DFT results

AlN in the NaCl (B1) structure containing 33.3% scandium on the metal sites, σ = 0, single SQS configuration, Al<sub>32</sub>Sc<sub>16</sub>N<sub>48</sub> | r2SCAN+rVV10 (remark: this method missed its lab check) | relative energy (wurtzite phase = 0) 117.7 meV per formula unit
rock salt Al0.67Sc0.33N with Be on 18.8% of the cation sites and compensating vacancies on 6.25% of the N sites, stress-free, one quasi-random Al23Sc16Be9N45 cell | HSE06 on r2SCAN+rVV10 geometries (remark: the same calculation in r2SCAN+rVV10 missed its lab check) | relative energy (wurtzite phase = 0) 86.1 meV per formula unit
rock-salt Al<sub>0.75</sub>Sc<sub>0.25</sub>N with 18.8% Zr substitution and 6.25% compensating cation vacancies (both per cation site), σ = 0, single SQS configuration, Al<sub>24</sub>Sc<sub>12</sub>Zr<sub>9</sub>N<sub>48</sub> | HSE06 on r2SCAN+rVV10 geometries (remark: the same calculation in r2SCAN+rVV10 missed its lab check) | relative energy (wurtzite phase = 0) 27.9 meV per formula unit
Sc-substituted GaN in the zinc blende structure, with a Sc cation site fraction of 8.33%, σ = 0, single SQS configuration, Ga<sub>44</sub>Sc<sub>4</sub>N<sub>48</sub> | r2SCAN+rVV10 (remark: not checked against measurements) | relative energy (wurtzite phase = 0) 22.4 meV per formula unit
rocksalt-phase AlN, O on 12.5% of anion sites, compensating cation vacancies on 4.17% of cation sites, no external stress, supercell composition Al<sub>46</sub>N<sub>42</sub>O<sub>6</sub> | GGA-PBEsol (remark: the same calculation in r2SCAN+rVV10 missed its lab check) | relative energy (wurtzite phase = 0) 177.0 meV per formula unit
rocksalt-phase Al<sub>0.75</sub>Sc<sub>0.25</sub>N, O on 6.25% of anion sites, compensating cation vacancies on 2.08% of cation sites, σ = 0, single SQS configuration, Al<sub>35</sub>Sc<sub>12</sub>N<sub>45</sub>O<sub>3</sub> | r2SCAN+rVV10 (remark: this method missed its lab check) | relative energy (wurtzite phase = 0) 154.0 meV per formula unit
zinc blende AlN with Mg on 8.33% of the cation sites and Ta on 4.17% of the cation sites, stress-free, one quasi-random Al42Mg4Ta2N48 cell | GGA-PBEsol (remark: not checked against measurements) | relative energy (wurtzite phase = 0) 87.7 meV per formula unit
zinc blende AlN co-doped with 4.17% Zn and 2.08% V on the cation sites, σ = 0, single SQS configuration, Al<sub>45</sub>Zn<sub>2</sub>VN<sub>48</sub> | DFT-LDA (remark: not checked against measurements) | relative energy (wurtzite phase = 0) 50.5 meV per formula unit